{"compound": "C₁₄H₂₈Li₄O₂₀", "space_group": "P1̄", "method": "r²SCAN+SOC", "hole-band spin splitting [meV]": 0.00, "valence-band spin-splitting constant [eV Å]": 0.00, "magnitude of the conduction-band spin splitting [meV]": 0.00, "spin-splitting strength α in the conduction band [eV Å]": 0.00}
{"compound": "CsTlMgBr4", "space_group": "P21/m", "method": "r²SCAN+SOC", "hole-band spin splitting [meV]": 0.00, "valence-band spin-splitting constant [eV Å]": 0.00, "magnitude of the conduction-band spin splitting [meV]": 0.00, "spin-splitting strength α in the conduction band [eV Å]": 0.00}
{"compound": "Fr2NiPo2", "space_group": "Immm", "method": "r²SCAN+SOC", "hole-band spin splitting [meV]": 0.00, "valence-band spin-splitting constant [eV Å]": 0.00, "magnitude of the conduction-band spin splitting [meV]": 0.00, "spin-splitting strength α in the conduction band [eV Å]": 0.00}
{"compound": "Fr₂SiB₄O₉", "space_group": "C2", "method": "r²SCAN+SOC", "hole-band spin splitting [meV]": 27, "magnitude of the conduction-band spin splitting [meV]": 0.00}
{"compound": "K₂SnS₃", "space_group": "P1̄", "method": "r²SCAN+SOC", "hole-band spin splitting [meV]": 0.00, "valence-band spin-splitting constant [eV Å]": 0.00, "magnitude of the conduction-band spin splitting [meV]": 0.00, "spin-splitting strength α in the conduction band [eV Å]": 0.00}
{"compound": "Cs₂GaF₅", "space_group": "P4/mmm", "method": "r²SCAN+SOC", "hole-band spin splitting [meV]": 0.00, "valence-band spin-splitting constant [eV Å]": 0.00, "magnitude of the conduction-band spin splitting [meV]": 0.00, "spin-splitting strength α in the conduction band [eV Å]": 0.00}
{"compound": "PbVOF5", "space_group": "Pbcm", "method": "r²SCAN+SOC", "hole-band spin splitting [meV]": 0.00, "valence-band spin-splitting constant [eV Å]": 0.00, "magnitude of the conduction-band spin splitting [meV]": 0.00, "spin-splitting strength α in the conduction band [eV Å]": 0.00}
{"compound": "K₆(SeO₅)(SeO₄)", "space_group": "P4₁2₁2", "method": "r²SCAN+SOC", "hole-band spin splitting [meV]": 0.00, "magnitude of the conduction-band spin splitting [meV]": 0.00}